At the TPSS level, cubic MgMoRuIr in #216 shows an average DOS within approximately ±0.2 eV of the Fermi level of 1.261 states/eV per atom and a Fermi velocity averaged over the Fermi surface of 2.071 10⁵ m/s.
According to PBEsol+SOC, cubic CrGa in #198 (remark: not the ground state; doubtful) has an average DOS within approximately ±0.2 eV of the Fermi level of 1.037 states/eV per atom.
At the GGA-PBEsol level, cubic MnSn in #198 (at the lattice parameters of MnGe) shows an average DOS within approximately ±0.2 eV of the Fermi level of 0.942 states/eV per atom, a spin polarisation near the Fermi level of 3.08 % and a maximum local spin moment of 1.591 μ_B.
According to rSCAN, cubic IrPdCuGa in #216 ((001) plane strained biaxially by -1%) has an average DOS within approximately ±0.2 eV of the Fermi level of 0.325 states/eV per atom, a Fermi velocity averaged over the Fermi surface of 6.058 10⁵ m/s, an energy difference ΔE with respect to the unstrained lattice of 1.605 meV per atom and a mean in-plane stress σ$_∥$ (positive = tensile) of -1.818 GPa.
At the optB88-vdW level, fluorite-type PtSn2 in Fm-3m (-1% biaxial strain in the (111) plane) shows an average DOS within approximately ±0.2 eV of the Fermi level of 0.392 states/eV per atom, a Fermi velocity averaged over the Fermi surface of 8.527 10⁵ m/s, an energy difference ΔE with respect to the unstrained lattice of 1.601 meV per atom and a mean in-plane stress σ$_∥$ (positive = tensile) of -1.027 GPa.
At the GGA-PBEsol level, tetragonal YAg$_2$Zn$_2$ in #139 (+2.4% equibiaxial strain in (110), other strain components zero) shows an average DOS within approximately ±0.2 eV of the Fermi level of 0.546 states/eV per atom, an energy difference ΔE with respect to the unstrained lattice of 13.49 meV per atom and a mean in-plane stress σ$_∥$ (positive = tensile) of 4.549 GPa.
According to GGA-PBEsol, orthorhombic NbHfAl in #74 has an average DOS within approximately ±0.2 eV of the Fermi level of 0.917 states/eV per atom, a G$_{VRH}$ of 61.46 GPa, a polycrystalline Young's modulus (Hill) of 159.4 GPa, a Poisson's ratio (Voigt–Reuss–Hill average) of 0.297, a polycrystalline longitudinal sound velocity of 4.880 km s⁻¹ and a polycrystalline transverse sound velocity of 2.622 km s⁻¹.
At the HISS+SOC level, tetragonal HfTiPd in #129 (at the lattice parameters of HfTiCu) shows an average DOS within approximately ±0.2 eV of the Fermi level of 0.523 states/eV per atom.
At the r2SCAN+SOC level, MnP-type tungsten monophosphide ((010) plane strained biaxially by +2%) shows an average DOS within approximately ±0.2 eV of the Fermi level of 0.425 states/eV per atom, an energy difference ΔE with respect to the unstrained lattice of 17.04 meV per atom and a mean in-plane stress σ$_∥$ (positive = tensile) of 9.215 GPa.
At the mBEEF level, rhombohedral cesium hexabromotungstate(V) in #166 shows an average DOS within approximately ±0.2 eV of the Fermi level of 1.443 states/eV per atom.
According to TM, tetragonal CoNiCu$_4$ in #123 has an average DOS within approximately ±0.2 eV of the Fermi level of 0.596 states/eV per atom, a spin polarisation near the Fermi level of -21.28 % and a maximum local spin moment of 1.723 μ_B.
According to r2SCAN+D3(BJ)-ATM+SOC, hexagonal Sc$_3$CuIn$_3$Si$_2$ in #189 has an average DOS within approximately ±0.2 eV of the Fermi level of 0.531 states/eV per atom.
According to r²SCAN, orthorhombic YNi$_4$Si in #65 has an average DOS within approximately ±0.2 eV of the Fermi level of 0.585 states/eV per atom.
At the GGA-PBEsol level, InTeS in Cmcm (at 4.5 GPa) (remark: doubtful: the k-mesh, or the interpolation on it, may be too coarse) shows an average DOS within approximately ±0.2 eV of the Fermi level of 0.206 states/eV per atom.
At the SCAN+rVV10 level, hexagonal Ti$_6$InSn in #187 shows an average DOS within approximately ±0.2 eV of the Fermi level of 0.818 states/eV per atom.
According to HSE, rhombohedral Hf$_2$V$_3$Pt in #166 (+1.5% [0001] uniaxial strain) has an average DOS within approximately ±0.2 eV of the Fermi level of 0.584 states/eV per atom, an energy difference ΔE with respect to the unstrained lattice of 2.761 meV per atom and an applied uniaxial stress (σ > 0 for tension) of 3.736 GPa.